fully passivated Ge(100)-2×1 with one OH on each dimer atom along one side of the row and one H on each along the other, band of the O-H stretch of OH bonded to Ge (2 modes per cell) at the reacting site before the step O-H* + Hf(NMe2)4 → O-Hf(NMe2)3* + HNMe2, lateral cell size 1.3 nm² by rev-vdW-DF2 -> ⟨d⟩ of the stretching bonds 0.976 angstrom
Rh(111) (clean surface), C atom (bonded to H and 2 C, and to Rh of the surface; one of 2 alike) of intact adsorbed MgCp2, at a coverage of 1.01/nm² by r2SCAN ΔSCF on r2SCAN+rVV10 geometries (remark: not checked against measurements; partly dissociated, with a bond stretched by over 18%; at best metastable, as a reacted form is lower) -> core-level C 1s binding-energy shift (relative to C bonded to H, 2 C and Mg in gaseous MgCp2, after adding the adsorbate-free surface's work function) -0.88 eV, initial-state part of the C 1s shift (relative to C bonded to H, 2 C and Mg in gaseous MgCp2, after adding the adsorbate-free surface's work function) 1.83 eV, final-state (screening) part of the C 1s shift (relative to C bonded to H, 2 C and Mg in gaseous MgCp2, after adding the adsorbate-free surface's work function) -2.71 eV